Crystal	Space group	System	Method	Remark	Result
Co7LuCa2P3	I-4m2	-	HSE06	doubtful: the cell isn't fully relaxed	D(E) averaged from about 0.4 eV below to about 0.4 eV above E_F 0.183 states/eV per atom; spin polarisation of the electronic states near the Fermi level -18.78 %; maximum atom-resolved spin moment 2.120 Bohr magnetons
Ni9GeSb2	P4/mmm	-	MVS	-	D(E) averaged from about 0.4 eV below to about 0.4 eV above E_F 0.656 states/eV per atom
MgFePd6	Cmcm	-	r²SCAN	-	D(E) averaged from about 0.4 eV below to about 0.4 eV above E_F 0.743 states/eV per atom; spin polarisation of the electronic states near the Fermi level -31.12 %; maximum atom-resolved spin moment 3.526 Bohr magnetons; total energy with respect to the I4mm-ordered phase 3.193 meV atom⁻¹
Sn8PdAgNi4	C2/m	under biaxial strain of -3% in the (001) plane	PBEsol	-	D(E) averaged from about 0.4 eV below to about 0.4 eV above E_F 0.349 states/eV per atom; direction-averaged in-plane stress σ_ip (positive for tension) -5.141 GPa
Ni3CuPt6Ru6	Fmm2	-	r²SCAN	-	D(E) averaged from about 0.4 eV below to about 0.4 eV above E_F 1.273 states/eV per atom
AlNi12As3	P4/mmm	-	WC	-	D(E) averaged from about 0.4 eV below to about 0.4 eV above E_F 0.778 states/eV per atom
Ga12AuPtSr2	I4/mmm	-	PBEsol	-	D(E) averaged from about 0.4 eV below to about 0.4 eV above E_F 0.281 states/eV per atom
Sn2Ni2Ag7Sb	P-3m1	under 12 GPa pressure	PBEsol	-	D(E) averaged from about 0.4 eV below to about 0.4 eV above E_F 0.328 states/eV per atom